{"compound": "adsorbate-free GaN(10-10)", "system": "etch step CCl4(g) → CCl3 (on 2 Ga) + Cl (on 1 Ga), where the CCl3 is held only through its Cl, with no bond from its C to the surface (CCl4 breaking its C-Cl bond), 0.99 nm² surface cell", "method": "r²SCAN+rVV10", "remark": "a far lower form of the product probably exists; the path was followed in a higher electronic state; charges from the smooth valence density", "total Bader charge of the atoms that came from the gas (with the products adsorbed) [e]": -0.57}
{"compound": "clean InP(001)-2×4 with mixed dimers", "system": "reaction SbH3(g) → SbH2* + H* (dissociative adsorption; SbH2 goes to the In atom and H to the P atom) at the two atoms of one dimer (bare In and bare P), 2.77 nm² cell", "method": "r²SCAN+rVV10", "remark": "charges from the smooth valence density", "total Bader charge of the atoms that came from the gas (at the transition state) [e]": -0.30, "total Bader charge of the atoms that came from the gas (with the products adsorbed) [e]": -0.61}
{"compound": "α-quartz SiO2(10-10) at 7.6 vicinal silanol groups/nm²", "system": "etch step (*O)3Si(OH) + HF(g) → (*O)2SiF(OH) + *OH (HF breaking the Si-O back bond), 1.31 nm² surface cell", "method": "r²SCAN+rVV10", "remark": "charges from the smooth valence density", "total Bader charge of the atoms that came from the gas (at the transition state) [e]": -0.12, "total Bader charge of the atoms that came from the gas (with the products adsorbed) [e]": -0.18}
{"compound": "adsorbate-free GaSb(110)", "system": "etch step CH2F2(g) → CH2F (on 1 Sb) + F (on 1 Ga) (CH2F2 breaking its C-F bond), 1.58 nm² surface cell", "method": "r²SCAN+rVV10", "remark": "charges from the smooth valence density", "total Bader charge of the atoms that came from the gas (at the transition state) [e]": -0.28, "total Bader charge of the atoms that came from the gas (with the products adsorbed) [e]": -0.98}
{"compound": "bare GaAs(110)", "system": "etch step *GaF2 + HF(g) → *GaF2-F + H (on 1 As), where F is shared with Ga (HF splitting its H-F bond; once the site has reacted with 2 HF), 1.35 nm² cell", "method": "r²SCAN+rVV10", "remark": "charges from the smooth valence density", "total Bader charge of the atoms that came from the gas (with the products adsorbed) [e]": -0.88}